DFT results

crystal & symmetry & functional & theoretical density [g/cm3] & average nearest-neighbor distance [angstrom] & lattice parameter a [angstrom] & lattice parameter b [angstrom] & unit-cell parameter c [angstrom] & average of the 2 shortest interatomic distances from the Bi site [angstrom] \\
\hline
orthorhombic CdBiP & I2$_1$2$_1$2$_1$ & r²SCAN & 7.048 & 2.623 & 4.920 & 7.452 & 9.056 & 2.643 \\